{"formula": "gas-phase ion-pair formation e⁻ + InH(OMe) → InH⁺ + OCH3⁻ + e⁻", "xc": "PBE0-D3(BJ)//ωB97X-D3(BJ)", "remark": "not checked against measurements", "thermodynamic threshold energy at 0 K [eV]": 8.28}
{"formula": "the reaction C2H5* → CH3* + CH2* on C54-TiSi2(111)", "xc": "non-spin-polarized r²SCAN+rVV10//rev-vdW-DF2", "remark": "the same calculation in rev-vdW-DF2 missed its lab check; these minima needn't be the lowest", "intrinsic forward barrier from the minimum immediately before the transition state [eV]": 2.008, "reverse barrier from the local minimum just after the transition state [eV]": 1.753}
{"formula": "diamond cubic silicon", "sg": "Fd-3m", "case": "germanium-cobalt pair (Ge_Si–Co_i), charge +1, spin 1, about C2v symmetry, nucleus: Si with 4 Si at 2.36 to 2.39 Å and 1 Co at 2.73 Å, 2.73 Å from the atom with the most spin", "xc": "DD-PBE0 on HSE06 geometries", "integrated spin magnetization in the atom's Voronoi volume [electrons]": 0.000}
{"formula": "a-InGaZnO4 (cooling rate 3 K/ps)", "case": "O atom (bonded to 2 Ga and 2 Zn; 3.76 Å from the defect) at an O vacancy (charge +2; the missing O was bonded to 2 In and 1 Ga; nearest metals In at 2.5 Å, In at 2.6 Å, Ga at 2.6 Å, Ga at 3.2 Å and Zn at 3.2 Å)", "xc": "LAK on r²SCAN geometries", "remark": "such values missed their lab check; a learned potential made the glass", "¹⁷O quadrupole coupling C_Q (eQV_zz/h) [MHz]": 3.47}
{"formula": "wurtzite AlN", "sg": "P63mc", "case": "N on Al's site, charge -2, spin 1, about Cs symmetry, nucleus: Al with 4 N at 1.86 to 1.92 Å, 2.89 Å from the atom with the most spin", "xc": "HSE", "remark": "the isotropic part lacks core polarization", "isotropic ²⁷Al HFCC [MHz]": 33.3, "b(²⁷Al) = (A_∥ − A_iso)/2 [MHz]": 3.55}
{"formula": "tetragonal ZrO2 in P42/nmc with Al at 6.25% and Ce at 3.12% of the cation sites and O vacancies at 1.56% of the O sites for charge neutrality", "case": "zero pressure, one Zr29Al2CeO63 SQS", "xc": "r²SCAN+rVV10", "remark": "not checked against measurements; the tetragonal cell is distorted, and is tetragonal only on average", "bulk modulus (Voigt–Reuss–Hill average) [GPa]": 189, "G_H [GPa]": 46}
{"formula": "gas-phase fragmentation of precursor ion AlH2(NiPr2)⁺ to product ion AlH2⁺ and neutral NiPr2", "xc": "ωB97M-V//ωB97X-D3(BJ)", "remark": "not checked against measurements", "ΔE of dissociation at 0 K [eV]": 3.43}
{"formula": "hexagonal ruthenium metal", "sg": "P6_3/mmc", "case": "A-B-A-B sequence of close-packed steps on the (0001)-oriented surface, stepped (01-14) face without reconstruction, monolayer steps, 4.7 Å terrace width, two alternating step edges averaged", "xc": "GGA-PBEsol", "step relaxation energy per period (unrelaxed minus relaxed) [meV]": 101, "total coordination deficit per step period relative to the terraces (r_cut = 3.15 Å)": 2, "repeat distance along the step [Å]": 2.69, "step height h [Å]": 2.12}
{"formula": "gas-phase reaction Al(CH3CH(CH2)CH3)2(CH3O) → Al(CH3CH(CH2)CH3)(CH3CHCH2)(CH3O) + CH3", "xc": "a collision-limit estimate on r²SCAN-D4//PBE0-D3(BJ) with Lindemann falloff", "remark": "not checked against measurements", "log10 of the upper-bound rate coefficient in s⁻¹ (300 °C, 100 Pa N2 buffer gas)": -7.2}
{"formula": "bare Mo(110)", "case": "reaction MoCl5 → MoCl4* + Cl* at a full inhibitor layer of methanesulfonic acid (bound by MeSO3H → CH3SO3* + ½ H2; 5.9 per nm²), less one molecule per cell,, 1.54 nm² cell, gas at 10 Pa", "xc": "transition-state theory on rev-vdW-DF2//r²SCAN+rVV10", "remark": "not checked against measurements; a higher saddle may lie on the way; an unconfirmed saddle; each molecule is taken to wait as the bound ion; the adsorbed precursor is ionized, so this holds only at about one per cell; the product can fall back, so it assumes a further step that takes 1 s; the reference layer relaxed to a lower form; with estimated vibrations", "lg(r_net / s⁻¹) per site, competing pathways excluded, T = 250 °C": -16.2, "lg(r_net / s⁻¹) per site, competing pathways excluded, T = 400 °C": -12.8, "lg(r_net / s⁻¹) per site, competing pathways excluded, T = 550 °C": -10.7}
{"formula": "O vacancy near the amorphous Al2O3/amorphous SiO2 interface", "case": "at a depth of 1.2 Å in amorphous Al2O3 from interface 2, 2-fold coordinated by Al", "xc": "TASK", "remark": "one site in one model; includes a wider rearrangement of the stack; not converged with the cell's size; a lower structure may be missing; the same calculation in HSE06 missed its lab check", "effective correlation energy U for defect charge q = +1 [eV]": -0.42}
{"formula": "gaseous CHF2⁻", "case": "singlet, anion of: difluoromethyl radical", "xc": "ωB97X-D3(BJ)", "harmonic wavenumber of normal mode 1 of 6 in order of increasing frequency [1/cm]": 456, "harmonic wavenumber of normal mode 2 of 6 in order of increasing frequency [1/cm]": 728, "harmonic wavenumber of normal mode 3 of 6 in order of increasing frequency [1/cm]": 871, "harmonic wavenumber of normal mode 4 of 6 in order of increasing frequency [1/cm]": 1268, "harmonic wavenumber of normal mode 5 of 6 in order of increasing frequency [1/cm]": 1323, "harmonic wavenumber of normal mode 6 of 6 in order of increasing frequency [1/cm]": 2749}